Simulation summary

CdAlSbTe in No. 160 by r²SCAN -> modulus of rigidity 22 GPa, elastic modulus (E) 58 GPa
Ca(BrO3)2·H2O in No. 14 by r²SCAN -> modulus of rigidity 18 GPa, elastic modulus (E) 45 GPa
rock-salt YSb in No. 225 by r²SCAN -> modulus of rigidity 40.4 GPa, elastic modulus (E) 100 GPa
Sr6Nb7O21 in No. 148 by r²SCAN -> modulus of rigidity 99 GPa, elastic modulus (E) 254 GPa
NaBiO3 in Pnma by r2SCAN+rVV10 -> modulus of rigidity 70 GPa, elastic modulus (E) 172 GPa
ordered SrSe0.75S0.25 in No. 221 by r2SCAN+rVV10 -> modulus of rigidity 32 GPa, elastic modulus (E) 79 GPa
CuMg3O4 in No. 140 by r²SCAN -> modulus of rigidity 113 GPa, elastic modulus (E) 276 GPa
Ca2Ta2O7 in C2/m by r²SCAN -> modulus of rigidity 32 GPa, elastic modulus (E) 87 GPa